Computed values

Within DFT-HSE06, a vacancy of O next to a vacancy of Ti in rutile TiO2 (space group P42/mnm) (charge -1, spin 1/2, about C1 symmetry, nucleus: Ti with 6 O at 1.88 to 2.01 Å, 2.01 Å from the atom with the most spin) (remark: this charge is never the stable one) is found to have a principal value of A(⁴⁷Ti) with the smallest magnitude of 3.29 MHz, a principal value of A(⁴⁷Ti) with the second-largest magnitude of 3.72 MHz, a largest-magnitude principal value of the ⁴⁷Ti hyperfine tensor of 4.04 MHz and a core contribution to A_iso(⁴⁷Ti) of -1.60 MHz.